DFT results

1. Hf₂ZrTiN₄ [Pmmm, No. 47]: r²SCAN+rVV10 average DOS within approximately ±0.2 eV of the Fermi level 0.358 states/eV per atom
2. Co2MnPd [P4/nmm]: r2SCAN average DOS within approximately ±0.2 eV of the Fermi level 0.638 states/eV per atom, spin polarization near the Fermi level -59.01 %, maximum local spin moment 3.460 μ_B
3. antiperovskite Sc3InN [Pm-3m], at 4.5 GPa: HSE06 average DOS within approximately ±0.2 eV of the Fermi level 0.362 states/eV per atom
4. Nb3Co2Al3 [P-62m]: HSE06 average DOS within approximately ±0.2 eV of the Fermi level 0.267 states/eV per atom, spin polarization near the Fermi level 29.91 %, maximum local spin moment 1.443 μ_B